Comparing methods with experiment: density

microcline (KAlSi3O8): lab: 2.57 g/cm³ (microcline, 293 K); 2.56 g/cm³ (microcline, single crystal, 298 K); 2.5 g/cm³ (microcline); 2.556 g/cm³ (microcline, 298 K) | calculated: r2SCAN0 2.58 g/cm³; DFT-PBEsol 2.53 g/cm³; DFT-HSE06 2.51 g/cm³; DFT-r2SCAN 2.54 g/cm³
CBrN (Pmmn): lab: 2.01 g/cm³ (291 K); 2.015 g/cm³ (293 K); 2.005 g/cm³ | calculated: rVV10 2.745 g/cm³; r2SCAN+D4 2.66 g/cm³; r2SCAN+rVV10 2.76 g/cm³; HSE06+D3 2.448 g/cm³
ZrBr3 (P63/mcm): lab: 4.52 g/cm³ (hexagonal) | calculated: r2SCAN+D3(BJ) 4.463 g/cm³; r2SCAN+rVV10 4.49 g/cm³; r2SCAN+D4 4.34 g/cm³
α-Fe2O3 (R-3c): lab: 5240 kg/m³, or 5.24 g/cm³ (trigonal, 293 K); 5.26 g/cm³ (α (hematite)); 5.2749 g/cm³ (rhombohedral, 300 K); 5.25 g/cm³ (hematite) | calculated: DFT-r2SCAN 5.32 g/cm³; HSE06+D3 5.36 g/cm³; DFT-PBE 5.214 g/cm³; PBE0 5.29 g/cm³; DFT-PBEsol 5.56 g/cm³; r2SCANh 5.32 g/cm³; r2SCAN+U 5.23 g/cm³; DFT-HSE06 5.28 g/cm³
CsMnCl3 (R-3m): lab: 3.49 g/cm³ (CsMnCl3 I (rhombohedral, 9-layer), X-ray density); 3.48 g/cm³ (CsMnCl3 I (rhombohedral, 9-layer), immersion) | calculated: DFT-r2SCAN 3.5 g/cm³; DFT-PBE 3.38 g/cm³; r2SCAN+U+rVV10 3.55 g/cm³; r2SCAN+U 3.43 g/cm³; r2SCAN+rVV10 3.62 g/cm³
stillwellite-(Ce) (CeSiBO5): lab: 4.61 g/cm³ (stillwellite) | calculated: DFT-r2SCAN 4.74 g/cm³; DFT-HSE06 4.75 g/cm³; r2SCAN+rVV10 4.78 g/cm³; r2SCAN+U 4.73 g/cm³
tolbachite (CuCl2): lab: 3.4 g/cm³ (monoclinic, 298 K); 3.39 g/cm³ (293 to 298 K); 3.386 g/cm³ (anhydrous) | calculated: r2SCAN+U+rVV10 3.52 g/cm³; PBE+D3(BJ) 3.456 g/cm³; r2SCAN+D4 3.44 g/cm³; r2SCAN+rVV10 3.51 g/cm³; HSE06+D3 3.52 g/cm³; r2SCAN+D3(BJ) 3.484 g/cm³; DFT-r2SCAN 3.25 g/cm³; rev-vdW-DF2 3.472 g/cm³
orthorhombic CdP2: lab: 4.18 g/cm³ (α, single crystal, X-ray); 4.19 g/cm³ (α, single crystal, directly measured density) | calculated: HSE06+D3 4.3 g/cm³; DFT-PBE 4.03 g/cm³; r2SCAN+rVV10 4.18 g/cm³; DFT-PBEsol 4.224 g/cm³; DFT-HSE06 4.11 g/cm³; r2SCANh 4.14 g/cm³; HSEsol 4.24 g/cm³; DFT-r2SCAN 4.13 g/cm³
BaGa2Sb2 (Pnma): lab: 5.95 g/cm³ (orthorhombic, calculated from X-ray cell) | calculated: r2SCAN+rVV10 5.94 g/cm³
orthorhombic Er5Si4: lab: 7.983 g/cm³ (X-ray) | calculated: DFT-r2SCAN 7.85 g/cm³
EuOBr (P4/nmm): lab: 6.67 g/cm³ | calculated: DFT-PBEsol 6.745 g/cm³; r2SCAN+rVV10 6.71 g/cm³; rev-vdW-DF2 6.771 g/cm³; DFT-PBE 5.77 g/cm³; DFT-r2SCAN 6.35 g/cm³
kremersite ((NH4)2FeCl5·H2O): lab: 1.99 g/cm³ (298 K); 2 g/cm³ | calculated: r2SCAN+U+rVV10 2.1 g/cm³